{"compound": "LaCuF5", "space_group": "C2/c", "method": "DFT-r2SCAN", "electron density of states mass [m_e]": 21, "effective density of conduction states at 300 K [per cm³]": 2.4e+21, "distance to the next conduction band of its spin [eV]": 3.23, "hole mass [m_e]": 13, "hole density of states mass [m_e]": 14, "effective density of valence states at 300 K [per cm³]": 1.3e+21}
{"compound": "Y6Ge2SiSe3", "space_group": "C2/m, monoclinic", "method": "r2SCAN+rVV10", "interband ε2 (0.5 eV)": 15, "interband ε2 (0.75 eV)": 13, "interband ε2 (1 eV)": 13, "interband ε2 (1.25 eV)": 13, "interband ε2 (1.5 eV)": 13, "interband ε2 (2 eV)": 10}
{"compound": "intermetallic YSc3Mg2", "space_group": "P4/mmm, tetragonal", "method": "DFT-r2SCAN", "nearest neighbours (Sc–Mg) [Å]": 3.11, "nearest neighbours (Y–Sc) [Å]": 3.43}
{"compound": "Cu8O7", "space_group": "I-4m2", "method": "r2SCAN+U", "net magnetic moment [μB/atom]": 0.00}
{"compound": "La11Y5O24 (lanthanum yttrium oxide)", "space_group": "C2, monoclinic", "method": "DFT-r2SCAN", "mean Bader charge (La) [e]": 2.09, "mean Bader charge (Y) [e]": 2.22, "mean Bader charge (O) [e]": -1.42}
{"compound": "Ba2SnRuO6 (barium tin ruthenium oxide)", "space_group": "Fm-3m, cubic", "method": "DFT-r2SCAN", "calculated band gap with spin-orbit coupling [eV]": 0.00}
{"compound": "La2CoPtGe4 (lanthanum cobalt platinum germanide)", "space_group": "Amm2, orthorhombic", "method": "DFT-r2SCAN", "elastic constant (C11) [GPa]": 160, "elastic constant (C12) [GPa]": 63.7, "elastic constant (C13) [GPa]": 73.5, "elastic constant (C22) [GPa]": 148, "elastic constant (C23) [GPa]": 60.8, "elastic constant (C33) [GPa]": 160}
{"compound": "intermetallic FeRh5Zn2", "space_group": "I4/mmm, tetragonal", "method": "DFT-r2SCAN", "states at the Fermi level per eV per atom of its element (Fe 3d)": 0.32, "states at the Fermi level per eV per atom of its element (Rh 4d)": 0.74, "states at the Fermi level per eV per atom of its element (Zn 3d)": 0.016}